DFT-r2SCAN gives KSbO₂ [C2/c] a highest lattice vibrational frequency of 657 1/cm, a highest zone-center longitudinal optical phonon frequency of 657 1/cm, a first moment of the normalized phonon density of states of 263 1/cm, an equivalent Debye temperature for the first phonon frequency moment of 505 K, a maximum phonon gap width Δω_max of 38 1/cm and a vibrational zero-point energy of 48.9 meV per atom. HSE06+SOC predicts that p-type conduction in Ca₂SnTe₃ [Immm] has a (PF/τ)_max (300 K) of 52 ×10¹⁰ W/(m K² s), a (PF/τ)_max (600 K) of 83 ×10¹⁰ W/(m K² s) and a (PF/τ)_max (900 K) of 97 ×10¹⁰ W/(m K² s). DFT-r2SCAN gives La₂O₂Se [P6₃/mmc] a square root of the c-axis mean-square displacement (MSD) of La at 298 K of 0.069 Å, a root-mean-square displacement of lanthanum perpendicular to the c axis at 298 K of 0.072 Å, a square root of the c-axis mean-square displacement (MSD) of O at 298 K of 0.083 Å, a root-mean-square displacement of oxygen perpendicular to the c axis at 298 K of 0.089 Å, a square root of the c-axis mean-square displacement (MSD) of Se at 298 K of 0.078 Å and a root-mean-square displacement of selenium perpendicular to the c axis at 298 K of 0.086 Å. HSE06+SOC gives GaTe [R3̄m] an undoped electrical conductivity over relaxation time along the a axis at 600 K of 0.0039 ×10¹⁸ per Ω m s, an undoped electrical conductivity over relaxation time along the a axis at 900 K of 0.068 ×10¹⁸ per Ω m s, a σ_cc/τ at zero doping and T = 600 K of 0.0077 ×10¹⁸ per Ω m s and a σ_cc/τ at zero doping and T = 900 K of 0.13 ×10¹⁸ per Ω m s. HSE06+SOC predicts that p-type conduction in CsAuCl₄ [C2/c] has a thermoelectric power at 300 K and a carrier density of 1e+18 cm⁻³ of 715 uV/K, a thermoelectric power at 300 K and a carrier density of 1e+19 cm⁻³ of 516 uV/K, a thermoelectric power at 300 K and a carrier density of 1e+20 cm⁻³ of 320 uV/K and a thermoelectric power at 300 K and a carrier density of 1e+21 cm⁻³ of 133 uV/K. r2SCAN+SOC gives conduction-band electrons in melilite-type Sr₂MgGe₂O₇ a thermoelectric power at 300 K and a carrier density of 1e+18 cm⁻³ of -384 uV/K, a thermoelectric power at 300 K and a carrier density of 1e+19 cm⁻³ of -195 uV/K and a thermoelectric power at 300 K and a carrier density of 1e+20 cm⁻³ of -59 uV/K. DFT-r2SCAN gives Pd (T = 300 K) (remark: metallic, and in good metals electrons carry most of the heat; the lattice part leaves out scattering by electrons, so may be too high) an electronic thermal conductivity from the Wiedemann–Franz law at 300 K of 77 W/m-K, a κ_L of 14 W/m-K, a κ_lat without phonon-isotope scattering of 14 W/m-K, a lattice thermal conductivity at a grain size of 100 nm of 11 W/m-K, a lattice contribution to the thermal diffusivity of 5.1 mm²/s, a constant-volume heat capacity of 2.65 MJ/(m³ K) and a heat-capacity-weighted relative anharmonic linewidth (% of phonon frequency) of 1.4. In the lab, it shows a thermal conductivity of 72 W/(m K) (fcc). DFT-r2SCAN gives PdSO₄ [P4₂/m] (T = 300 K) a frequency at which the normalised accumulated lattice thermal conductivity reaches 50% of 69 1/cm and a frequency at which the normalised accumulated lattice thermal conductivity reaches 90% of 158 1/cm.